DFT results

Crystal, Space group, System, Theory, Remark, Result
BiSbSeTe2, R-3m, "2D sheet, 1L", PBEsol+D3, -, electron effective mass 0.09 electron masses
Cr2O8RbSc, C2/m, "S substituting for O (S(O)) (site 1 of 3), sublattice concentration 1/24", LDA, doubtful: it includes the strain energy of another functional's geometry, substitution energy 3.1 eV
CuSe2Te2, C2/c, -, HSE06, -, density of states within about 0.2 eV of the Fermi level 0.297 states/eV per atom
N5O2Zr5, C2/m, -, r²SCAN, -, lattice constant a 10.51 Å; lattice constant b 3.095 Å; lattice constant c 9.174 Å
BaTiS4, C2/c, "(001) surface, 8.3 Å film", r²SCAN, -, electron affinity 3.8 eV
AgO2Rb, C2/c, "(100) surface plane, 16.3 Å thick film", r²SCAN+D3(BJ), -, surface energy 0.6 J/m²
C3GeHf4, P6_3/mmc, "neutral Hf vacancy (V(Hf)) (3-fold site), 48-atom host supercell, chemical potentials taken from the elemental phases", PBEsol, doubtful, formation energy 5.8 eV
BaBiSbZn, I4/mmm, "(100) surface plane, 6.8 Å thick film", HSE06, -, theoretical band gap 0.0 eV
GeI2La2, P-3m1, -, rVV10, -, electron effective mass 0.30 electron masses
PdAu8, -, "(110) film, about 12 Å thick ({100} on the underlying cubic axes), with Cu for the outermost Au", HSE06, doubtful, density of states within about 0.2 eV of the Fermi level 0.175 states/eV per atom
Ni2SnY2, Immm, "(010) surface plane, 11.1 Å thick film", HSE12, -, theoretical band gap 0.0 eV
inverse trirutile Cr2O6W, -, "(100) surface plane, 6.8 Å thick film", r²SCAN, not the ground state, ionization energy 6.0 eV